DFT results

| Crystal | Space group | System | Theory | Remark | Lattice thermal conductivity κL at 300 K including only the force-constant perturbation of the defect [W/m·K] |
|---|---|---|---|---|---|
| wurtzite ZnO | P6₃mc, hexagonal | Cu_{Zn}, defect conc. 1E20/cm3, q = +1, 2 unpaired e⁻, directional avg., excl. free-carrier scattering | PBEsol (partly with r2SCAN force constants) + T-matrix and Boltzmann transport | the same calculation in r2SCAN missed its lab check on dopants that give free carriers; the defect's scattering is probably a little low; leaves out scattering by the defect's spin or reorientation; the change in the bonds probably reaches beyond the atoms calculated; from a small supercell, whose images affect the defect strongly; sensitive to a small gap between the defect's levels | 36.2 |